Calculated properties

[r2SCAN+U] monoclinic Ba2CoSi2O7: NN Si–O separation = 1.61 angstrom, NN Co–O separation = 1.97 angstrom, NN Ba–O separation = 2.70 angstrom
[DFT-r2SCAN] Zr8C5N3 in R-3m: NN Zr–C separation = 2.32 angstrom, NN Zr–N separation = 2.34 angstrom
[DFT-r2SCAN] rhombohedral Hf4C3N in R-3m: NN Hf–C separation = 2.26 angstrom, NN Hf–N separation = 2.33 angstrom
[DFT-r2SCAN] orthorhombic CaLa2O4 (calcium lanthanum oxide) in Pnma: NN La–O separation = 2.28 angstrom, NN Ca–O separation = 2.29 angstrom
[r2SCAN+rVV10] Lu(OH)2Br in P21/m: NN O–H separation = 0.97 angstrom, NN Lu–O separation = 2.27 angstrom, NN H–Br separation = 2.62 angstrom
[r2SCAN+U+rVV10] α-VO(SO4) in P4/n: NN S–O separation = 1.48 angstrom, NN V–O separation = 1.60 angstrom
[DFT-r2SCAN] orthorhombic Sr3CuFe2O8 (strontium copper iron oxide) in Pmmm: NN Cu–O separation = 1.87 angstrom, NN Fe–O separation = 1.88 angstrom, NN Sr–O separation = 2.64 angstrom
[DFT-r2SCAN] hexagonal Ca5Ir3O12 (calcium iridium oxide) in P-62m: NN Ir–O separation = 1.95 angstrom, NN Ca–O separation = 2.38 angstrom
[r2SCAN+rVV10] monoclinic HgNp2Br8 (mercury neptunium bromide) in C2/m: NN Np–Br separation = 2.67 angstrom, NN Hg–Br separation = 3.28 angstrom
[DFT-r2SCAN] tetragonal CaCrNiAs2 (calcium chromium nickel arsenide) in I-4m2: NN Cr–As separation = 2.40 angstrom, NN Ni–As separation = 2.40 angstrom, NN Ca–As separation = 3.18 angstrom
[r2SCAN+rVV10] monoclinic disilver carbonate in C2/c: NN C–O separation = 1.28 angstrom, NN Ag–O separation = 2.20 angstrom
[DFT-r2SCAN] monoclinic CaGa4O7 (calcium gallium oxide) in C2/c: NN Ga–O separation = 1.80 angstrom, NN Ca–O separation = 2.31 angstrom
[r2SCAN+rVV10] TiSe5 in Cmcm: Se–Se nearest-neighbor distance = 2.33 angstrom, NN Ti–Se separation = 2.62 angstrom
[DFT-r2SCAN] YRu2P2 in I4/mmm: NN Ru–P separation = 2.34 angstrom, NN Y–P separation = 3.10 angstrom
[DFT-r2SCAN] anduoite (ruthenium diarsenide): NN Ru–As separation = 2.46 angstrom
[r2SCAN+rVV10] rhombohedral Bi8Te9 (bismuth telluride) in R-3m: Bi–Bi nearest-neighbor distance = 3.04 angstrom, NN Bi–Te separation = 3.06 angstrom
[r2SCAN+rVV10] rhombohedral Bi2Se2S in R-3m: NN Bi–Se separation = 2.84 angstrom, NN Bi–S separation = 2.99 angstrom
[DFT-r2SCAN] K2NiF4-type dicalcium germanate: NN Ge–O separation = 1.87 angstrom, NN Ca–O separation = 2.26 angstrom
[r2SCAN+rVV10] orthorhombic scandium oxide chloride in Pmmn: NN Sc–O separation = 2.07 angstrom, NN Sc–Cl separation = 2.50 angstrom
[DFT-r2SCAN] olivine-type CaMgGeO4: NN Ge–O separation = 1.74 angstrom, NN Mg–O separation = 2.11 angstrom, NN Ca–O separation = 2.29 angstrom
[r2SCAN+rVV10] Y4As3 in R-3m: NN Y–As separation = 2.81 angstrom
[DFT-r2SCAN] cubic barium titanium oxide: NN Ti–O separation = 2.00 angstrom, NN Ba–O separation = 2.82 angstrom
[r2SCAN+rVV10] Bi2O2Se in C2/c: NN Bi–O separation = 2.19 angstrom, NN Bi–Se separation = 2.93 angstrom
[r2SCAN+rVV10] 3R-gallium monoselenide: Ga–Ga nearest-neighbor distance = 2.43 angstrom, NN Ga–Se separation = 2.46 angstrom